Calculated properties

Y2O2Te in I4/mmm, #139 was studied in r²SCAN, where its mean longitudinal optical phonon energy equals 35 meV.
Within r²SCAN, VCu3SeS3 in R3m, #160 is found to have a mean longitudinal optical phonon energy of 41 meV.
Ba3Sr3As4P2 in P-62m was studied in r2SCAN+rVV10 and r2SCAN, where its mean longitudinal optical phonon energy equals 23 meV.
BaAgScSeS2 in Cmcm was studied in r²SCAN, where its mean longitudinal optical phonon energy equals 29 meV.
Within r²SCAN, CaRbH3 in Pm-3m, #221 is found to have a mean longitudinal optical phonon energy of 84 meV.
Within r²SCAN, gamma-Li3PS4 is found to have a mean longitudinal optical phonon energy of 55 meV.
Within r²SCAN, Zn2SiO4 in I-42m, #121 is found to have a mean longitudinal optical phonon energy of 66 meV.
Sr5Ag2O8 in I4/mmm was studied in r²SCAN, where its mean longitudinal optical phonon energy equals 45 meV.
Mo3ZrCs2O12 in C2/c, #15 was studied in r²SCAN, where its mean longitudinal optical phonon energy equals 42 meV.
Within r²SCAN, Bi2OS2 in Cmc2_1, #36 is found to have a mean longitudinal optical phonon energy of 35 meV.
Within r²SCAN, Y2MgS4 in Cmc21 is found to have a mean longitudinal optical phonon energy of 41 meV.
Within r2SCAN+rVV10 and r2SCAN, ScSbS3 in P2_1/m, #11 is found to have a mean longitudinal optical phonon energy of 37 meV.
Within r²SCAN, beta-NaFeO2-type SnMgN2 is found to have a mean longitudinal optical phonon energy of 82 meV.
Within r²SCAN, AlBiO3 in Pcca, #54 is found to have a mean longitudinal optical phonon energy of 46 meV.
Within r²SCAN, Hf2CN4 in P-3m1, #164 is found to have a mean longitudinal optical phonon energy of 65 meV.
Bi2Se3 in P-3m1 was studied in r2SCAN+rVV10 and r2SCAN, where its mean longitudinal optical phonon energy equals 19 meV.
Within r²SCAN, Mg2Ag2TeO6 in C2/m, #12 is found to have a mean longitudinal optical phonon energy of 62 meV.
ErKS2 in R-3m, #166 was studied in r2SCAN+rVV10 and r2SCAN, where its mean longitudinal optical phonon energy equals 36 meV.
Within r²SCAN, Ir2NbScSb2 in Pmn2_1, #31 is found to have a mean longitudinal optical phonon energy of 28 meV.
Within r2SCAN+rVV10 and r2SCAN, tetradymite Bi2Te2S is found to have a mean longitudinal optical phonon energy of 21 meV.
In5CuTe8 in P-42m, #111 was studied in r2SCAN+rVV10 and r2SCAN, where its mean longitudinal optical phonon energy equals 18 meV.
orthorhombic Ca3AsN was studied in r²SCAN, where its mean longitudinal optical phonon energy equals 39 meV.
KSbClF3 in Pbca, #61 was studied in r²SCAN, where its mean longitudinal optical phonon energy equals 30 meV.
Within r2SCAN+rVV10 and r2SCAN, BaSiP2 in I-42d is found to have a mean longitudinal optical phonon energy of 31 meV.
Within r²SCAN, TiGeO4 in I-4m2, #119 is found to have a mean longitudinal optical phonon energy of 94 meV.
Within r2SCAN+rVV10 and r2SCAN, LaCaAsS in R3m, #160 is found to have a mean longitudinal optical phonon energy of 32 meV.
RhSi3P3 in P21 was studied in r²SCAN, where its mean longitudinal optical phonon energy equals 43 meV.
beta-TaON was studied in r²SCAN, where its mean longitudinal optical phonon energy equals 86 meV.
Bi2Si2O7 in C2/m, #12 was studied in r²SCAN, where its mean longitudinal optical phonon energy equals 59 meV.
Within r2SCAN+rVV10 and r2SCAN, Bi2Pb2Se5 in P-3m1, #164 is found to have a mean longitudinal optical phonon energy of 18 meV.
HgMg3Se4 in Pmn2_1, #31 was studied in r2SCAN+rVV10 and r2SCAN, where its mean longitudinal optical phonon energy equals 26 meV.
Within r²SCAN, ScCuOTe in P4/nmm, #129 is found to have a mean longitudinal optical phonon energy of 30 meV.